Simulation summary

SrRh2Sn2 in I4/mmm, (100) surface, film thickness 6.6 Å by r2SCAN meta-GGA => density of electronic states g(E) within roughly 0.2 eV on either side of the Fermi level 0.618 states/eV per atom